Computed values

* a-InGaZnO4 obtained at a quenching rate of 3 K ps⁻¹, O atom (bonded to 2 In, 1 Ga and 1 Zn; 3.19 Å from the defect) at interstitial H (charge +1; as a hydroxyl; nearest metals Ga at 2.3 Å, Ga at 2.4 Å, In at 2.6 Å, Ga at 3.0 Å and Ga at 3.0 Å): r2SCAN meta-GGA (remark: not checked against measurements; a learned potential made the glass; without the cell's charged background, about 0.2 eV higher per unit of positive charge; with the core hole its sign may differ) initial-state ΔBE(O 1s) vs. the O mean in the defect-free film -0.14 eV, initial-state oxygen 1s core-electron binding energy minus that of the same atom without the defect -0.20 eV
* a-GaZnO (Ga:Zn = 1:2), O atom (bonded to 2 Ga and 1 Zn; 3.09 Å from the defect) at an O vacancy holding one H (charge -1; as H on metal; the missing O was bonded to 2 Ga and 1 Zn; nearest metals Zn at 1.6 Å, Ga at 1.8 Å, Zn at 3.0 Å, Ga at 3.2 Å and Zn at 3.3 Å): r2SCAN meta-GGA (remark: not checked against measurements; a learned potential made the glass; metals trap two of the electrons, and in HSE06 such forms are almost never as stable as charge +1; without the cell's charged background, about 0.2 eV higher per unit of positive charge; with the core hole its sign may differ) initial-state ΔBE(O 1s) vs. the O mean in the defect-free film -0.23 eV, initial-state oxygen 1s core-electron binding energy minus that of the same atom without the defect -0.33 eV
* a-InZnO (In:Zn = 1:1), O atom (bonded to 2 In and 2 Zn; 3.35 Å from the defect) at interstitial H (charge -1; as a hydroxyl; nearest metals Zn at 2.7 Å, In at 2.7 Å, In at 2.8 Å, Zn at 2.8 Å and In at 3.0 Å): r2SCAN meta-GGA (remark: not checked against measurements; a learned potential made the glass; it may ionize in a larger cell; metals trap two of the electrons, and in HSE06 such forms are almost never as stable as charge +1; includes a lasting rearrangement of the glass; without the cell's charged background, about 0.2 eV higher per unit of positive charge; with the core hole its sign may differ) initial-state ΔBE(O 1s) vs. the O mean in the defect-free film 0.40 eV, initial-state oxygen 1s core-electron binding energy minus that of the same atom without the defect 0.47 eV
* amorphous In-Ga-Zn-O (In:Ga:Zn = 4:2:3), O atom (bonded to 2 In and 1 Ga; 3.95 Å from the defect) at interstitial H (charge -1; as a hydroxyl; nearest metals Zn at 2.3 Å, Ga at 2.5 Å, Zn at 2.6 Å, In at 2.8 Å and Zn at 2.9 Å): r2SCAN meta-GGA (remark: not checked against measurements; a learned potential made the glass; it may ionize in a larger cell; metals trap two of the electrons, and in HSE06 such forms are almost never as stable as charge +1; includes a lasting rearrangement of the glass; without the cell's charged background, about 0.2 eV higher per unit of positive charge; with the core hole its sign may differ) initial-state ΔBE(O 1s) vs. the O mean in the defect-free film -0.55 eV, initial-state oxygen 1s core-electron binding energy minus that of the same atom without the defect -0.28 eV
* amorphous In-Ga-Zn-O (In:Ga:Zn = 2:1:2), O atom (bonded to 2 In, 1 Ga and 1 Zn; 3.84 Å from the defect) at interstitial H (charge +1; as a hydroxyl; nearest metals Zn at 2.5 Å, Zn at 2.6 Å, In at 2.8 Å, Zn at 2.9 Å and Zn at 3.0 Å): r2SCAN meta-GGA (remark: not checked against measurements; a learned potential made the glass; without the cell's charged background, about 0.2 eV higher per unit of positive charge; with the core hole its sign may differ) initial-state ΔBE(O 1s) vs. the O mean in the defect-free film -0.06 eV, initial-state oxygen 1s core-electron binding energy minus that of the same atom without the defect 0.10 eV
* amorphous In-Ga-Zn-O (In:Ga:Zn = 4:1:1), O atom (bonded to 3 In and 1 Zn; 3.97 Å from the defect) at an O vacancy holding two H (charge +2; as one H on metal and a hydroxyl; the missing O was bonded to 2 In, 1 Ga and 1 Zn; nearest metals In at 1.6 Å, Ga at 2.4 Å, In at 2.5 Å, Zn at 2.8 Å and In at 3.7 Å): r2SCAN meta-GGA (remark: not checked against measurements; a learned potential made the glass; without the cell's charged background, about 0.2 eV higher per unit of positive charge; with the core hole its sign may differ) initial-state ΔBE(O 1s) vs. the O mean in the defect-free film -0.20 eV, initial-state oxygen 1s core-electron binding energy minus that of the same atom without the defect -0.24 eV
* glassy In2O3, O atom (bonded to 4 In; 3.82 Å from the defect) at interstitial H (charge +1; as a hydroxyl; nearest metals In at 2.9 Å, In at 2.9 Å, In at 2.9 Å, In at 3.1 Å and In at 3.1 Å): r2SCAN meta-GGA (remark: not checked against measurements; a learned potential made the glass; without the cell's charged background, about 0.2 eV higher per unit of positive charge; with the core hole its sign may differ) initial-state ΔBE(O 1s) vs. the O mean in the defect-free film 0.55 eV, initial-state oxygen 1s core-electron binding energy minus that of the same atom without the defect 0.17 eV
* a-InZnO (In:Zn = 5:1), O atom (bonded to 3 In and 1 Zn; 3.21 Å from the defect) at an O vacancy holding one H (charge +1; as H on metal; the missing O was bonded to 4 In and 1 Zn; nearest metals Zn at 1.9 Å, In at 2.4 Å, In at 2.6 Å, In at 2.8 Å and In at 2.8 Å): r2SCAN meta-GGA (remark: not checked against measurements; a learned potential made the glass; without the cell's charged background, about 0.2 eV higher per unit of positive charge; with the core hole its sign may differ) initial-state ΔBE(O 1s) vs. the O mean in the defect-free film 0.44 eV, initial-state oxygen 1s core-electron binding energy minus that of the same atom without the defect 0.08 eV
* amorphous In-Ga-Zn-O (In:Ga:Zn = 1:3:2), O atom (neighbours Ga at 1.89 Å (which has 4 O), Ga at 2.08 Å (5 O), Zn at 2.09 Å (4 O), Zn at 2.12 Å (5 O)), quenched structure 3, no defects: r2SCAN meta-GGA (remark: not checked against measurements; a learned potential made the glass) initial-state ΔBE(O 1s) vs. the O mean in the defect-free film 0.18 eV
* amorphous In-Ga oxide (In:Ga = 1:2), O atom (bonded to 2 In and 2 Ga; to 1 In and 2 Ga without the defect; 3.17 Å from the defect) at an O vacancy holding one H (charge -1; as H on metal; the missing O was bonded to 4 Ga; nearest metals Ga at 1.7 Å, Ga at 2.0 Å, Ga at 2.2 Å, Ga at 2.2 Å and Ga at 3.3 Å): r2SCAN meta-GGA (remark: not checked against measurements; a learned potential made the glass; it may ionize in a larger cell; metals trap two of the electrons, and in HSE06 such forms are almost never as stable as charge +1; without the cell's charged background, about 0.2 eV higher per unit of positive charge; with the core hole its sign may differ) initial-state ΔBE(O 1s) vs. the O mean in the defect-free film -0.10 eV, initial-state oxygen 1s core-electron binding energy minus that of the same atom without the defect 0.10 eV
* a-InGaO (In:Ga = 3:1), O atom (bonded to 4 In; 3.59 Å from the defect) at interstitial H (charge -1; as a hydroxyl; nearest metals In at 2.7 Å, In at 2.7 Å, In at 2.7 Å, In at 2.8 Å and In at 2.9 Å): r2SCAN meta-GGA (remark: not checked against measurements; a learned potential made the glass; it may ionize in a larger cell; metals trap two of the electrons, and in HSE06 such forms are almost never as stable as charge +1; without the cell's charged background, about 0.2 eV higher per unit of positive charge; with the core hole its sign may differ) initial-state ΔBE(O 1s) vs. the O mean in the defect-free film -0.13 eV, initial-state oxygen 1s core-electron binding energy minus that of the same atom without the defect -0.25 eV
* a-InGaO (In:Ga = 1:1), O atom (bonded to 2 In and 1 Ga; 2.74 Å from the defect) at interstitial H (charge -1; as a hydroxyl; nearest metals Ga at 2.3 Å, In at 2.5 Å, In at 2.7 Å, In at 2.7 Å and In at 2.9 Å): r2SCAN meta-GGA (remark: not checked against measurements; a learned potential made the glass; metals trap two of the electrons, and in HSE06 such forms are almost never as stable as charge +1; without the cell's charged background, about 0.2 eV higher per unit of positive charge; with the core hole its sign may differ) initial-state ΔBE(O 1s) vs. the O mean in the defect-free film 0.07 eV, initial-state oxygen 1s core-electron binding energy minus that of the same atom without the defect -0.48 eV
* amorphous In-Zn oxide (In:Zn = 1:2), O atom (neighbours Zn at 2.02 Å (which has 4 O), Zn at 2.06 Å (4 O), Zn at 2.08 Å (4 O), In at 2.13 Å (5 O); 2.32 Å from the defect) at an O vacancy (charge +2; the missing O was bonded to 3 In and 2 Zn; nearest metals Zn at 2.2 Å, In at 2.4 Å, In at 2.4 Å, Zn at 2.4 Å and In at 2.6 Å): r2SCAN meta-GGA (remark: not checked against measurements; a learned potential made the glass; without the cell's charged background, about 0.2 eV higher per unit of positive charge; with the core hole its sign may differ) initial-state ΔBE(O 1s) vs. the O mean in the defect-free film 0.58 eV, initial-state oxygen 1s core-electron binding energy minus that of the same atom without the defect 0.97 eV
* amorphous In-Ga-Zn-O (In:Ga:Zn = 5:1:6), O atom (bonded to 2 In, 1 Ga and 1 Zn; 2.83 Å from the defect) at interstitial H (charge -1; as H on metal; nearest metals Zn at 1.6 Å, In at 2.0 Å, Zn at 3.0 Å, Ga at 3.1 Å and Zn at 3.2 Å): r2SCAN meta-GGA (remark: not checked against measurements; a learned potential made the glass; usually not the lowest form at this charge; without the cell's charged background, about 0.2 eV higher per unit of positive charge; with the core hole its sign may differ) initial-state ΔBE(O 1s) vs. the O mean in the defect-free film 0.01 eV, initial-state oxygen 1s core-electron binding energy minus that of the same atom without the defect -0.08 eV
* amorphous Ga2O3, O atom (bonded to 3 Ga; 3.59 Å from the defect) at an O vacancy (charge +2; the missing O was bonded to 3 Ga; nearest metals Ga at 1.8 Å, Ga at 2.2 Å, Ga at 2.4 Å, Ga at 2.4 Å and Ga at 3.2 Å): r2SCAN meta-GGA (remark: not checked against measurements; a learned potential made the glass; includes a lasting rearrangement of the glass; without the cell's charged background, about 0.2 eV higher per unit of positive charge; with the core hole its sign may differ) initial-state ΔBE(O 1s) vs. the O mean in the defect-free film -0.42 eV, initial-state oxygen 1s core-electron binding energy minus that of the same atom without the defect -0.45 eV
* amorphous In-Ga-Zn-O (In:Ga:Zn = 1:3:6), O atom (bonded to 3 Ga; 3.19 Å from the defect) at interstitial H (charge -1; as H on metal; nearest metals Ga at 1.6 Å, Zn at 1.9 Å, Ga at 2.5 Å, Zn at 3.2 Å and Zn at 3.5 Å): r2SCAN meta-GGA (remark: not checked against measurements; a learned potential made the glass; usually not the lowest form at this charge; without the cell's charged background, about 0.2 eV higher per unit of positive charge; with the core hole its sign may differ) initial-state ΔBE(O 1s) vs. the O mean in the defect-free film -0.29 eV, initial-state oxygen 1s core-electron binding energy minus that of the same atom without the defect -0.06 eV